r2SCAN predicts that Ba6Ag5Zn (Cmmm) has an average Bader volume of Ba of 30.4 Å3, an average Bader volume of Ag of 38.0 Å3 and an average Bader volume of Zn of 35.9 Å3.

r²SCAN+rVV10 predicts that K4NaCuO2Se (P4/mmm) has an average Bader volume of K of 22.6 Å3, an average Bader volume of Na of 10.6 Å3, an average Bader volume of Cu of 28.6 Å3, an average Bader volume of O of 18.0 Å3 and an average Bader volume of Se of 51.8 Å3.

r2SCAN gives NbV4Ga (Cmmm) an average Bader volume of Nb of 17.6 Å3, an average Bader volume of V of 13.1 Å3 and an average Bader volume of Ga of 17.8 Å3.

r2SCAN predicts that V2Pd8Ag (C2/m) has an average Bader volume of V of 10.1 Å3, an average Bader volume of Pd of 16.1 Å3 and an average Bader volume of Ag of 15.3 Å3.

r²SCAN+rVV10 gives InGa3Sb4 (P-43m) an average Bader volume of In of 26.5 Å3, an average Bader volume of Ga of 21.0 Å3 and an average Bader volume of Sb of 37.5 Å3.

r2SCAN gives Rh4Cu3Sb (I4/mmm) an average Bader volume of Rh of 15.6 Å3, an average Bader volume of Cu of 10.7 Å3 and an average Bader volume of Sb of 14.8 Å3.

r2SCAN gives NbMnSi (Pnma) an average Bader volume of Nb of 14.3 Å3, an average Bader volume of Mn of 12.0 Å3 and an average Bader volume of Si of 16.1 Å3.

r²SCAN+rVV10 gives PbGa2HfCl8 (P2/m) an average Bader volume of Pb of 24.9 Å3, an average Bader volume of Ga of 24.5 Å3, an average Bader volume of Hf of 11.5 Å3 and an average Bader volume of Cl of 32.4 Å3.

r2SCAN predicts that GdRhIn (P-62m) has an average Bader volume of Gd of 17.9 Å3, an average Bader volume of Rh of 24.6 Å3 and an average Bader volume of In of 21.8 Å3.

r2SCAN predicts that Hf6FeSi2 (P-62m) has an average Bader volume of Hf of 16.6 Å3, an average Bader volume of Fe of 20.6 Å3 and an average Bader volume of Si of 24.0 Å3.

r2SCAN gives Cr3Rh4Ge (I4/mmm) an average Bader volume of Cr of 10.2 Å3, an average Bader volume of Rh of 16.4 Å3 and an average Bader volume of Ge of 12.9 Å3.

r2SCAN gives WSb2O6 (P2_1) an average Bader volume of W of 8.9 Å3, an average Bader volume of Sb of 19.1 Å3 and an average Bader volume of O of 13.6 Å3.

r²SCAN+rVV10 gives Ba2Pd3ZnSb4 (P-4m2) an average Bader volume of Ba of 26.0 Å3, an average Bader volume of Pd of 22.3 Å3, an average Bader volume of Zn of 17.1 Å3 and an average Bader volume of Sb of 27.0 Å3.

r2SCAN gives Y5Cu2Au3Al15 (I4mm) an average Bader volume of Y of 16.6 Å3, an average Bader volume of Cu of 27.1 Å3, an average Bader volume of Au of 35.8 Å3 and an average Bader volume of Al of 15.2 Å3.

r²SCAN+rVV10 gives TaNiSe5 (Cmcm) an average Bader volume of Ni of 10.4 Å3, an average Bader volume of Ta of 12.4 Å3 and an average Bader volume of Se of 25.4 Å3.

r²SCAN+rVV10 gives C16H16BFeP (P-1) an average Bader volume of Fe of 10.4 Å3, an average Bader volume of B of 4.1 Å3, an average Bader volume of C of 11.4 Å3, an average Bader volume of P of 10.6 Å3 and an average Bader volume of H of 7.6 Å3.

r2SCAN gives MgIrTlH6 (P312) an average Bader volume of Mg of 6.1 Å3, an average Bader volume of Ir of 21.6 Å3, an average Bader volume of Tl of 33.4 Å3 and an average Bader volume of H of 8.6 Å3.

r2SCAN predicts that YPd7Cu5 (Imm2) has an average Bader volume of Y of 14.4 Å3, an average Bader volume of Pd of 16.8 Å3 and an average Bader volume of Cu of 11.5 Å3.

r2SCAN predicts that CaLuCuSeS2 (Cmcm) has an average Bader volume of Ca of 14.0 Å3, an average Bader volume of Lu of 13.7 Å3, an average Bader volume of Cu of 13.2 Å3, an average Bader volume of Se of 29.4 Å3 and an average Bader volume of S of 28.4 Å3.

r²SCAN+U predicts that KFeMo2O8 (C2/c) has an average Bader volume of K of 19.5 Å3, an average Bader volume of Fe of 7.4 Å3, an average Bader volume of Mo of 11.3 Å3 and an average Bader volume of O of 17.8 Å3.

r2SCAN gives CaPdZn2Ga (Imm2) an average Bader volume of Ca of 14.4 Å3, an average Bader volume of Pd of 23.1 Å3, an average Bader volume of Zn of 18.1 Å3 and an average Bader volume of Ga of 20.0 Å3.

r2SCAN predicts that Ca3Pt3Ge (C2/m) has an average Bader volume of Ca of 14.0 Å3, an average Bader volume of Pt of 31.5 Å3 and an average Bader volume of Ge of 17.6 Å3.

r2SCAN predicts that Sc2MgPd4Al (P4/mmm) has an average Bader volume of Sc of 10.2 Å3, an average Bader volume of Mg of 5.7 Å3, an average Bader volume of Pd of 23.8 Å3 and an average Bader volume of Al of 9.8 Å3.

r2SCAN gives YSn2 (Cmmm) an average Bader volume of Y of 17.2 Å3 and an average Bader volume of Sn of 31.0 Å3.

r2SCAN gives PdAgAu (I4mm) an average Bader volume of Pd of 15.9 Å3, an average Bader volume of Ag of 15.6 Å3 and an average Bader volume of Au of 17.9 Å3.

r2SCAN gives Mg3Pd2Cu (P4/mmm) an average Bader volume of Mg of 5.6 Å3, an average Bader volume of Pd of 26.3 Å3 and an average Bader volume of Cu of 23.8 Å3.

r2SCAN predicts that BaNb2Xe5F22 (Fmmm) has an average Bader volume of Ba of 23.1 Å3, an average Bader volume of Nb of 8.5 Å3, an average Bader volume of Xe of 33.9 Å3 and an average Bader volume of F of 16.1 Å3.

r2SCAN gives SrMgRhZn (R3m) an average Bader volume of Sr of 23.1 Å3, an average Bader volume of Mg of 14.0 Å3, an average Bader volume of Rh of 35.9 Å3 and an average Bader volume of Zn of 22.8 Å3.

r²SCAN+U+rVV10 gives CuAuF5 (C2/c) an average Bader volume of Cu of 9.8 Å3, an average Bader volume of Au of 17.1 Å3 and an average Bader volume of F of 12.8 Å3.

r²SCAN+rVV10 predicts that Sn3GeSe4 (Pmn2_1) has an average Bader volume of Sn of 23.6 Å3, an average Bader volume of Ge of 20.8 Å3 and an average Bader volume of Se of 29.8 Å3.

r2SCAN predicts that Mg3AgGa (C2/m) has an average Bader volume of Mg of 7.6 Å3, an average Bader volume of Ag of 36.7 Å3 and an average Bader volume of Ga of 36.4 Å3.

r2SCAN gives SrSnSe2F (P4/nmm) an average Bader volume of Sr of 17.1 Å3, an average Bader volume of Sn of 22.2 Å3, an average Bader volume of Se of 34.0 Å3 and an average Bader volume of F of 13.7 Å3.